Simulation summary

We ran r2SCAN meta-GGA on Rb2Ag2F9 (space group Cm) and found that its enthalpy of formation is -1.74 eV atom⁻¹.